Calculated properties

compound & symmetry & system & functional & DOS within ~0.2 eV of E$_F$ [states/eV per atom] \\
\hline
yttrium platinum borocarbide & No. 139 & +2% uniaxial strain along [001] & rev-vdW-DF2 & 0.371 \\